Relaxed structures from a DFT study of the ligand transfer F* + Si(CH3)3(NMe2) → NMe2* + SiF(CH3)3, which hands NMe2 to a top Mg atom (originally bonded to 5 F) on MgF2(110)

They can include metastable forms and reference structures, such as a clean host or a free molecule. Learned potentials proposed many of the starting structures, and made any amorphous part.

A slab (C5F96H15Mg48NSi), relaxed in r2SCAN+rVV10 with the first 40 atoms held:
166
Lattice="13.0206 0 0 6.5103 12.1487 0 0 0 27.5" pbc="T T F"
F 0.002 -0.001 6
F 6.512 -0.001 6
F 6.512 3.036 6
F 13.023 3.036 6
F 6.512 6.074 6
F 13.022 6.073 6
F 6.512 9.111 6
F 13.022 9.111 6
Mg 6.51 1.518 7.135
Mg 13.02 1.518 7.135
Mg 6.51 4.555 7.135
Mg 13.02 4.555 7.135
Mg 6.51 7.592 7.135
Mg 13.02 7.592 7.135
Mg 6.51 10.629 7.135
Mg 13.02 10.629 7.135
F 2.028 1.517 7.167
F 4.482 1.518 7.162
F 8.538 1.517 7.167
F 10.992 1.518 7.162
F 4.481 4.555 7.162
F 8.538 4.554 7.167
F 10.992 4.554 7.162
F 15.048 4.555 7.167
F 4.481 7.592 7.162
F 8.538 7.591 7.167
F 10.992 7.591 7.162
F 15.048 7.592 7.167
F 8.538 10.629 7.167
F 10.992 10.629 7.162
F 15.048 10.629 7.167
F 17.503 10.629 7.162
Mg 3.255 -0.001 7.346
Mg 9.765 -0.001 7.346
Mg 3.255 3.036 7.346
Mg 9.765 3.036 7.346
Mg 3.255 6.074 7.346
Mg 9.765 6.073 7.346
Mg 9.765 9.11 7.346
Mg 16.275 9.111 7.346
F -0.001 -0.001 8.546
F 6.51 0 8.547
F 6.511 3.037 8.546
F 13.022 3.037 8.545
F 6.51 6.074 8.548
F 13.02 6.074 8.546
F 6.513 9.11 8.55
F 13.022 9.11 8.548
F 3.25 0.025 9.265
F 3.249 3.042 9.288
F 9.76 3.036 9.255
F 3.25 6.048 9.275
F 9.761 6.078 9.255
F 9.761 9.114 9.254
F 16.271 9.098 9.255
F 16.272 12.146 9.253
F 5.212 1.518 10.539
F 7.807 1.514 10.531
Mg 9.763 1.516 10.524
F 11.718 1.515 10.517
Mg 6.504 3.037 10.518
Mg 13.018 3.036 10.516
F 5.213 4.555 10.546
F 7.808 4.559 10.531
Mg 9.763 4.558 10.522
F 11.717 4.558 10.512
Mg 6.504 6.075 10.525
Mg 13.017 6.076 10.519
F 5.213 7.595 10.53
F 7.809 7.593 10.536
Mg 9.764 7.599 10.523
F 11.719 7.599 10.52
F 14.315 7.592 10.543
Mg 16.275 7.574 10.535
Mg 6.509 9.11 10.532
Mg 13.02 9.113 10.528
F 7.807 10.629 10.533
Mg 9.764 10.639 10.512
F 11.721 10.627 10.518
F 14.318 10.63 10.532
Mg 16.275 10.622 10.516
F 18.231 10.624 10.519
Mg 13.013 12.147 10.523
Mg 19.528 12.145 10.521
F 1.29 1.516 10.553
Mg 3.252 1.547 10.597
Mg 3.253 4.53 10.618
F 14.311 4.557 10.56
F 9.77 3.039 11.795
F 3.273 6.087 11.838
F 9.779 6.082 11.796
F 9.765 9.117 11.801
F 16.28 9.116 11.792
F 9.777 12.125 11.8
F 16.288 12.139 11.793
F 3.253 3.028 11.924
F 6.522 3.033 12.49
F 12.962 3.035 12.49
F 6.512 6.09 12.511
F 12.967 6.088 12.501
F 6.513 9.114 12.524
F 12.998 9.123 12.517
F 13.009 12.133 12.509
F 19.493 12.127 12.506
Mg 3.254 0.005 13.696
Mg 9.74 3.039 13.701
Mg 9.775 6.084 13.7
Mg 9.755 9.119 13.709
Mg 16.266 9.106 13.695
Mg 16.283 12.14 13.698
F 1.988 1.476 13.841
F 8.539 1.494 13.848
Mg 3.269 6.063 13.767
F 15.032 7.603 13.843
F 4.489 1.497 13.921
Mg 6.516 1.515 13.874
F 10.979 1.524 13.905
Mg 13.002 1.508 13.865
F 4.501 4.533 13.919
Mg 6.513 4.561 13.871
F 8.54 4.585 13.853
F 10.983 4.554 13.917
Mg 13.01 4.56 13.859
F 15.012 4.576 13.856
F 4.485 7.612 13.899
Mg 6.504 7.594 13.932
F 8.535 7.592 13.908
F 10.989 7.605 13.916
Mg 13.018 7.6 13.908
Mg 6.504 10.627 13.934
F 8.53 10.636 13.909
F 10.986 10.629 13.928
Mg 13.016 10.633 13.935
F 15.044 10.631 13.896
F 17.498 10.619 13.914
Mg 3.209 3.028 14.043
F 6.677 3.043 15.005
F 13.014 3.035 15.015
F 13.029 6.066 15.047
F 6.514 0.02 15.064
F 12.994 0.017 15.06
F 6.481 6.056 15.065
F 6.522 9.11 15.081
F 13.036 9.107 15.072
H 15.339 6.161 15.785
H 4.125 5.802 15.963
H 4.885 1.678 16.235
H 2.65 0.827 16.296
N 3.142 2.886 16.418
H 1.254 1.902 16.473
C 16.169 5.895 16.45
H 5.212 3.356 16.641
C 2.281 1.736 16.783
C 4.53 2.527 16.818
H 13.246 4.28 16.832
H 16.262 6.729 17.151
Si 2.654 4.344 17.381
C 13.854 4.355 17.73
H 2.314 1.538 17.863
H 4.573 2.244 17.874
H 13.613 5.301 18.223
H 13.575 3.547 18.408
H 4.623 4.495 18.934
C 3.546 4.348 19.024
H 3.375 3.432 19.594
H 3.146 5.174 19.619

A slab (C5F96H15Mg48NSi), relaxed in r2SCAN+rVV10 with the first 40 atoms held:
166
Lattice="13.0206 0 0 6.5103 12.1487 0 0 0 27.5" pbc="T T F"
F 0.002 -0.001 6
F 6.512 -0.001 6
F 6.512 3.036 6
F 13.023 3.036 6
F 6.512 6.074 6
F 13.022 6.073 6
F 6.512 9.111 6
F 13.022 9.111 6
Mg 6.51 1.518 7.135
Mg 13.02 1.518 7.135
Mg 6.51 4.555 7.135
Mg 13.02 4.555 7.135
Mg 6.51 7.592 7.135
Mg 13.02 7.592 7.135
Mg 6.51 10.629 7.135
Mg 13.02 10.629 7.135
F 2.028 1.517 7.167
F 4.482 1.518 7.162
F 8.538 1.517 7.167
F 10.992 1.518 7.162
F 4.481 4.555 7.162
F 8.538 4.554 7.167
F 10.992 4.554 7.162
F 15.048 4.555 7.167
F 4.481 7.592 7.162
F 8.538 7.591 7.167
F 10.992 7.591 7.162
F 15.048 7.592 7.167
F 8.538 10.629 7.167
F 10.992 10.629 7.162
F 15.048 10.629 7.167
F 17.503 10.629 7.162
Mg 3.255 -0.001 7.346
Mg 9.765 -0.001 7.346
Mg 3.255 3.036 7.346
Mg 9.765 3.036 7.346
Mg 3.255 6.074 7.346
Mg 9.765 6.073 7.346
Mg 9.765 9.11 7.346
Mg 16.275 9.111 7.346
F -0.001 -0.001 8.545
F 6.51 0 8.546
F 6.511 3.037 8.546
F 13.022 3.036 8.545
F 6.51 6.073 8.548
F 13.02 6.074 8.545
F 6.513 9.11 8.549
F 13.023 9.11 8.548
F 3.249 0.025 9.264
F 3.248 3.042 9.288
F 9.758 3.036 9.255
F 3.249 6.048 9.275
F 9.76 6.078 9.255
F 9.76 9.114 9.254
F 16.269 9.098 9.255
F 16.271 12.146 9.253
F 5.211 1.517 10.536
F 7.807 1.513 10.531
Mg 9.762 1.516 10.525
F 11.717 1.514 10.514
Mg 6.503 3.036 10.518
Mg 13.017 3.036 10.516
F 5.212 4.555 10.543
F 7.807 4.559 10.531
Mg 9.762 4.558 10.522
F 11.716 4.557 10.509
Mg 6.502 6.075 10.525
Mg 13.016 6.075 10.518
F 5.212 7.595 10.528
F 7.808 7.592 10.536
Mg 9.764 7.599 10.523
F 11.719 7.599 10.517
F 14.314 7.592 10.543
Mg 16.274 7.574 10.535
Mg 6.508 9.11 10.533
Mg 13.019 9.113 10.527
F 7.806 10.628 10.532
Mg 9.764 10.639 10.512
F 11.72 10.627 10.515
F 14.317 10.63 10.531
Mg 16.275 10.622 10.515
F 18.231 10.624 10.516
Mg 13.013 12.147 10.523
Mg 19.527 12.145 10.52
F 1.289 1.516 10.553
Mg 3.251 1.547 10.597
Mg 3.252 4.53 10.619
F 14.31 4.557 10.56
F 9.771 3.039 11.794
F 3.274 6.087 11.838
F 9.78 6.082 11.795
F 9.765 9.117 11.801
F 16.281 9.116 11.791
F 9.777 12.125 11.801
F 16.289 12.139 11.792
F 3.254 3.027 11.924
F 6.518 3.033 12.488
F 12.958 3.034 12.489
F 6.508 6.09 12.511
F 12.962 6.088 12.5
F 6.511 9.114 12.523
F 12.995 9.124 12.515
F 13.006 12.133 12.508
F 19.49 12.125 12.504
Mg 3.253 0.006 13.698
Mg 9.736 3.039 13.701
Mg 9.774 6.084 13.7
Mg 9.753 9.119 13.709
Mg 16.264 9.106 13.695
Mg 16.282 12.139 13.698
F 1.987 1.475 13.838
F 8.537 1.493 13.842
F 8.538 4.586 13.848
F 15.009 4.575 13.849
Mg 3.266 6.063 13.768
F 15.029 7.604 13.836
F 4.487 1.498 13.921
Mg 6.514 1.515 13.873
F 10.977 1.525 13.906
Mg 13 1.506 13.863
F 4.499 4.533 13.92
Mg 6.511 4.56 13.872
F 10.981 4.552 13.92
Mg 13.008 4.561 13.862
F 4.483 7.613 13.9
Mg 6.502 7.593 13.932
F 8.534 7.592 13.905
F 10.988 7.606 13.915
Mg 13.015 7.602 13.905
Mg 6.503 10.627 13.936
F 8.529 10.637 13.908
F 10.985 10.629 13.928
Mg 13.014 10.634 13.934
F 15.042 10.631 13.893
F 17.497 10.619 13.914
Mg 3.205 3.029 14.044
F 6.684 3.041 15.003
F 13.015 3.032 15.012
F 13.029 6.068 15.046
F 6.513 0.021 15.063
F 12.992 0.016 15.059
F 6.482 6.056 15.065
F 6.522 9.109 15.081
F 13.036 9.107 15.071
H 15.307 6.146 15.771
H 4.099 5.813 15.959
H 4.892 1.694 16.239
H 2.663 0.832 16.3
N 3.144 2.894 16.42
C 16.139 5.901 16.44
H 1.261 1.897 16.477
H 5.211 3.375 16.64
C 2.289 1.74 16.786
C 4.534 2.543 16.819
H 13.244 4.135 16.862
H 16.219 6.743 17.132
Si 2.647 4.35 17.384
C 13.85 4.33 17.743
H 2.323 1.542 17.866
H 4.58 2.263 17.876
H 13.566 5.311 18.135
H 13.607 3.583 18.502
H 4.625 4.558 18.918
C 3.554 4.377 19.019
H 3.418 3.455 19.588
H 3.135 5.189 19.618

A slab (C5F96H15Mg48NSi), relaxed in r2SCAN+rVV10 with the first 40 atoms held:
166
Lattice="13.0206 0 0 6.5103 12.1487 0 0 0 27.5" pbc="T T F"
F 0.002 -0.001 6
F 6.512 -0.001 6
F 6.512 3.036 6
F 13.023 3.036 6
F 6.512 6.074 6
F 13.022 6.073 6
F 6.512 9.111 6
F 13.022 9.111 6
Mg 6.51 1.518 7.135
Mg 13.02 1.518 7.135
Mg 6.51 4.555 7.135
Mg 13.02 4.555 7.135
Mg 6.51 7.592 7.135
Mg 13.02 7.592 7.135
Mg 6.51 10.629 7.135
Mg 13.02 10.629 7.135
F 2.028 1.517 7.167
F 4.482 1.518 7.162
F 8.538 1.517 7.167
F 10.992 1.518 7.162
F 4.481 4.555 7.162
F 8.538 4.554 7.167
F 10.992 4.554 7.162
F 15.048 4.555 7.167
F 4.481 7.592 7.162
F 8.538 7.591 7.167
F 10.992 7.591 7.162
F 15.048 7.592 7.167
F 8.538 10.629 7.167
F 10.992 10.629 7.162
F 15.048 10.629 7.167
F 17.503 10.629 7.162
Mg 3.255 -0.001 7.346
Mg 9.765 -0.001 7.346
Mg 3.255 3.036 7.346
Mg 9.765 3.036 7.346
Mg 3.255 6.074 7.346
Mg 9.765 6.073 7.346
Mg 9.765 9.11 7.346
Mg 16.275 9.111 7.346
F 6.507 -0.001 8.545
F 13.017 -0.001 8.546
F 6.505 3.036 8.545
F 13.016 3.036 8.546
F 6.506 6.074 8.546
F 13.017 6.073 8.548
F 6.504 9.11 8.548
F 13.014 9.11 8.55
F 3.263 0.025 9.265
F 3.263 3.042 9.288
F 9.774 3.036 9.255
F 3.262 6.047 9.275
F 9.772 6.078 9.255
F 9.773 9.114 9.254
F 16.284 9.098 9.255
F 16.282 12.146 9.253
F 1.299 1.517 10.535
F 7.813 1.514 10.514
Mg 9.768 1.516 10.524
F 11.724 1.513 10.533
Mg 6.513 3.036 10.516
Mg 13.027 3.036 10.518
F 7.814 4.557 10.509
Mg 9.768 4.558 10.523
F 11.723 4.559 10.533
F 14.318 4.554 10.543
Mg 6.514 6.075 10.519
Mg 13.027 6.075 10.525
F 5.216 7.592 10.545
F 7.812 7.599 10.517
Mg 9.767 7.599 10.523
F 11.722 7.593 10.537
F 14.318 7.595 10.527
Mg 16.277 7.574 10.535
Mg 6.511 9.113 10.528
Mg 13.022 9.11 10.533
F 7.81 10.627 10.514
Mg 9.767 10.639 10.512
F 11.724 10.628 10.534
F 14.32 10.624 10.515
Mg 16.277 10.622 10.515
F 18.234 10.63 10.533
Mg 6.517 12.147 10.523
Mg 13.024 12.145 10.52
Mg 3.259 1.547 10.597
F 5.221 1.515 10.555
Mg 3.258 4.53 10.619
F 5.22 4.557 10.561
F 9.759 3.039 11.795
F 9.75 6.082 11.796
F 16.257 6.087 11.838
F 9.764 9.117 11.801
F 16.27 9.116 11.79
F 9.753 12.125 11.801
F 16.262 12.139 11.792
F 3.255 3.027 11.924
F 6.572 3.035 12.489
F 13.012 3.033 12.489
F 6.568 6.088 12.501
F 13.021 6.089 12.511
F 6.536 9.124 12.515
F 13.02 9.113 12.523
F 6.524 12.133 12.509
F 13.062 12.125 12.504
Mg 3.257 0.005 13.697
Mg 9.793 3.039 13.702
Mg 9.757 6.084 13.701
Mg 9.778 9.119 13.709
Mg 16.287 9.106 13.694
Mg 16.269 12.139 13.698
F 4.523 1.475 13.84
F 10.993 1.494 13.845
Mg 16.264 6.062 13.767
F 4.501 7.604 13.837
F 2.023 1.497 13.924
Mg 6.53 1.505 13.861
F 8.553 1.524 13.907
Mg 13.016 1.515 13.874
F 15.031 4.533 13.919
F 4.521 4.574 13.851
Mg 6.522 4.561 13.863
F 8.549 4.553 13.92
F 10.992 4.585 13.851
Mg 13.019 4.56 13.871
Mg 6.515 7.601 13.905
F 8.543 7.605 13.916
F 10.997 7.592 13.905
Mg 13.029 7.593 13.932
F 15.047 7.612 13.899
Mg 6.516 10.633 13.934
F 8.546 10.629 13.928
F 11.002 10.636 13.907
Mg 13.028 10.626 13.935
F 15.054 10.619 13.913
F 17.509 10.63 13.893
Mg 3.303 3.028 14.045
F 6.518 3.031 15.012
F 12.85 3.042 15.004
F 6.5 6.068 15.048
F 6.537 0.016 15.059
F 13.016 0.02 15.064
F 13.05 6.056 15.065
F 6.495 9.106 15.071
F 13.01 9.109 15.081
H 4.222 6.154 15.771
H 15.432 5.809 15.961
H 1.612 1.707 16.239
H 3.831 0.829 16.305
N 3.368 2.895 16.419
C 3.392 5.902 16.441
H 5.243 1.884 16.475
H 14.325 3.391 16.637
C 4.214 1.736 16.787
C 1.976 2.554 16.818
H 6.296 4.08 16.867
H 16.329 6.741 17.135
Si 3.872 4.351 17.38
C 5.692 4.334 17.735
H 4.182 1.542 17.868
H 1.928 2.277 17.876
H 5.986 5.332 18.067
H 5.923 3.632 18.54
H 14.921 4.559 18.919
C 2.971 4.376 19.018
H 3.108 3.454 19.587
H 3.394 5.188 19.617

A slab (C2F95H6Mg48N), relaxed in r2SCAN+rVV10 with the first 40 atoms held:
152
Lattice="13.0206 0 0 6.5103 12.1487 0 0 0 27.5" pbc="T T F"
F 0.002 -0.001 6
F 6.512 -0.001 6
F 6.512 3.036 6
F 13.023 3.036 6
F 6.512 6.074 6
F 13.022 6.073 6
F 6.512 9.111 6
F 13.022 9.111 6
Mg 6.51 1.518 7.135
Mg 13.02 1.518 7.135
Mg 6.51 4.555 7.135
Mg 13.02 4.555 7.135
Mg 6.51 7.592 7.135
Mg 13.02 7.592 7.135
Mg 6.51 10.629 7.135
Mg 13.02 10.629 7.135
F 2.028 1.517 7.167
F 4.482 1.518 7.162
F 8.538 1.517 7.167
F 10.992 1.518 7.162
F 4.481 4.555 7.162
F 8.538 4.554 7.167
F 10.992 4.554 7.162
F 15.048 4.555 7.167
F 4.481 7.592 7.162
F 8.538 7.591 7.167
F 10.992 7.591 7.162
F 15.048 7.592 7.167
F 8.538 10.629 7.167
F 10.992 10.629 7.162
F 15.048 10.629 7.167
F 17.503 10.629 7.162
Mg 3.255 -0.001 7.346
Mg 9.765 -0.001 7.346
Mg 3.255 3.036 7.346
Mg 9.765 3.036 7.346
Mg 3.255 6.074 7.346
Mg 9.765 6.073 7.346
Mg 9.765 9.11 7.346
Mg 16.275 9.111 7.346
F 6.518 0.003 8.548
F 13.017 6.064 8.533
F 6.527 9.111 8.547
F 13.045 9.104 8.538
F 13.012 0.004 8.557
F 6.525 3.04 8.552
F 13.019 3.048 8.564
F 6.517 6.074 8.55
F 9.729 9.09 9.247
F 3.22 0.018 9.254
F 9.759 0.007 9.264
F 3.213 3.034 9.277
F 9.757 3.037 9.265
F 9.764 6.059 9.262
F 16.243 6.059 9.259
F 16.255 9.122 9.256
F 11.731 10.603 10.449
Mg 6.478 0.006 10.531
F 5.202 1.537 10.503
Mg 9.752 1.519 10.541
F 11.712 1.54 10.541
Mg 6.493 3.039 10.54
Mg 9.752 4.548 10.539
F 5.202 4.554 10.505
Mg 6.486 6.069 10.535
Mg 13 6.095 10.477
F 5.207 7.599 10.493
Mg 9.757 7.581 10.531
F 11.71 7.611 10.467
F 14.312 7.595 10.527
Mg 16.274 7.598 10.514
Mg 6.509 9.107 10.526
Mg 13.026 9.12 10.517
Mg 9.771 10.613 10.486
Mg 16.27 10.638 10.541
F 18.221 10.613 10.497
Mg 19.505 12.142 10.545
F 1.271 1.516 10.57
Mg 3.24 1.525 10.605
F 7.798 1.518 10.562
Mg 13.015 3.029 10.55
Mg 3.244 4.544 10.571
F 11.719 4.546 10.564
F 7.8 4.558 10.562
F 14.285 4.564 10.608
F 7.801 7.575 10.559
F 7.804 10.635 10.565
F 14.315 10.65 10.558
F 9.954 12.062 11.743
F 9.805 0.013 11.825
F 9.772 3.037 11.825
F 3.299 6.107 11.788
F 9.793 6.064 11.819
F 9.775 9.099 11.789
F 16.265 9.111 11.802
F 3.257 3.07 11.861
F 12.881 6.2 12.44
F 6.421 0.013 12.52
F 6.463 3.04 12.531
F 6.415 6.054 12.525
F 6.461 9.085 12.506
F 12.988 9.141 12.507
F 19.344 12.103 12.516
F 12.937 3.052 12.667
F 1.961 1.278 13.244
Mg 9.809 12.115 13.641
Mg 9.823 0.021 13.743
Mg 9.692 3.029 13.734
Mg 12.959 4.72 13.693
F 14.898 4.702 13.651
Mg 9.729 6.071 13.731
Mg 16.268 6.072 13.694
Mg 9.704 9.106 13.699
Mg 16.214 9.116 13.714
F 8.503 10.631 13.828
Mg 6.425 1.532 13.943
F 8.522 1.486 13.876
Mg 2.943 2.977 13.863
F 8.502 4.567 13.891
F 4.437 7.61 13.931
Mg 6.463 7.577 13.93
F 8.491 7.573 13.861
F 10.944 7.605 13.936
F 14.998 7.586 13.867
Mg 12.975 7.666 13.91
Mg 6.47 10.598 13.899
F 10.975 10.576 13.932
F 17.468 10.592 13.946
Mg 13.004 10.662 13.933
F 15.03 10.674 13.872
F 4.379 1.542 13.976
Mg 13.165 1.469 13.973
F 4.343 4.507 14.014
Mg 6.398 4.536 13.951
F 10.983 4.522 13.974
F 11.02 1.607 14.06
F 12.919 6.092 14.99
F 6.459 0.016 15.077
F 6.545 3.033 15.089
F 6.459 6.064 15.072
F 6.537 9.097 15.059
F 13.057 9.143 15.074
F 19.44 12.094 15.067
N 1.526 2.534 15.409
H 2.241 0.511 15.599
H 13.858 4.48 15.98
C 2.064 1.413 16.2
C 14.212 3.546 16.416
H 3.007 1.679 16.701
H 1.364 1.072 16.973
H 2.061 3.807 17.041
H 13.434 3.196 17.111
